## HgZn4STe4 in R3m, -0.5% uniaxial strain along [1-100]
r2SCAN+D3(BJ) results
volume: 27.4 Å³/atom